Calculations on the (001) surface of FeCoNi (Pnma) (11.2 Å film) with PBEsol yield a magnetic moment of 1.65 μB/atom.

With HSE06, we obtain for Co4Rh2Ni5 (P1) a magnetic moment of 1.26 μB/atom.

Calculations on the (110) surface of Fe2Ni5 (C2/c) (8.0 Å film) with LDA yield a magnetic moment of 1.25 μB/atom.

With PBEsol+SOC, we obtain for ErAu2In (Fm-3m) a magnetic moment of 0.60 μB/atom.

Calculations on a (0001)-cut slab of Cu$_{4}$Co (roughly 10 Å in thickness, corresponding to a {111} face of the cubic parent) with PBEsol yield a magnetic moment of 0.29 μB/atom.

With PBEsol+SOC, we obtain for the (11-20) surface of Fe2CoNi3 (P-3m1) (3.7 Å film) a magnetic moment of 1.60 μB/atom.

Calculations on Al$_{4}$Ru$_{5}$Mn(110) surface (P4/mmm, tetragonal) (6.3 Å thick) with PBEsol yield a magnetic moment of 0.26 μB/atom.

Calculations on CoLaPoO$_{6}$(11$\bar{2}$0) surface (P312, trigonal) (5.2 Å thick) with optPBE-vdW yield a magnetic moment of 0.22 μB/atom.

With PBEsol, we obtain for RuTaO$_{4}$(110) surface (I4$_{1}$md, tetragonal) (9.6 Å thick) a magnetic moment of 0.10 μB/atom.

With MS-PBEl, we obtain for PdPt$_{2}$Fe$_{3}$(110) surface (P4/mmm, tetragonal) (7.6 Å thick) a magnetic moment of 1.76 μB/atom.

Calculations on Mn$_{3}$Nb$_{2}$Ta(110) surface (P4/mmm, tetragonal) (6.4 Å thick) with PBEsol yield a magnetic moment of 0.41 μB/atom.

Calculations on LiPrGe (P-62m) with MS0 yield a magnetic moment of 0.67 μB/atom.

Calculations on AlNi$_{2}$Pt$_{3}$(010) surface (Cmmm, orthorhombic) (11.6 Å thick) with PBEsol yield a magnetic moment of 0.23 μB/atom.

With PBEsol, we obtain for AlCo$_{8}$(001) surface (I4/mmm, tetragonal) (7.0 Å thick) a magnetic moment of 1.38 μB/atom.

With LDA, we obtain for Mn$_{2}$GeSe$_{4}$(101) surface (I$\bar{4}$2m, tetragonal) (15.2 Å thick) (remark: not the ground state) a magnetic moment of 1.41 μB/atom.

With HSE06+D3, we obtain for a sheet of VCdI4 (C2/m) (1 layer) a magnetic moment of 0.50 μB/atom.